Simulation summary

Compound & Space group & System & Theory & Remark & Result \\
\hline
SbGaTe3 & P2_1/m, No. 11 & nanosheet, 1-layer-thick film & HSEsol & - & EA 4.4 eV \\
Cd7SSe2Te4 & Cm & In substituting for Cd (site 4 of 7), 1 in 14 & PET-OMat-S (machine-learned potential) & - & ΔE_sub 0.5 eV \\
Sc4SiPS2 & I-4m2, No. 119 & (100) surface, 10.5 Å thick film & HISS & doubtful & DOS within ~0.2 eV of EF 0.204 states/eV per atom \\
Rb4K4Ag4As3P & Cm, No. 8 & - & PET-OMAD-S+D3(BJ) (machine-learned potential) & - & aggregate shear-wave velocity VS 1.791 km/s; elastic-constant Debye temperature TD 196.1 K \\
CsAgCl2 & P4/nmm & neutral Cs vacancy, 32-atom cell, from the pure elements & SevenNet-l3i5 (machine-learned potential) & - & energy of formation 3.4 eV \\
ScIrGa2 & - & (110) thin film, approximately 8 Å thick, indexed in the unit cell of the ordered structure & HSE06 & - & theoretical band gap 0.0 eV \\
ordered Sn0.3Ge0.3Si0.4 & Cm, No. 8 & point defect V_Ge (q = 0) (next to 1 Ge and 3 Si), 30-site supercell, all Δμ = 0 relative to the elemental phases & HSE06 & doubtful: it includes the strain energy of another functional's geometry & energy of formation 2.6 eV \\
B2 NiAl & Pm-3m & Mg substituting for Ni, 1 in 16 & r2SCAN & - & a 2.886 angstrom; average distance from the dopant site to its 8 nearest neighbors 2.616 angstrom; volumetric strain based on volume per atom 2.497 % \\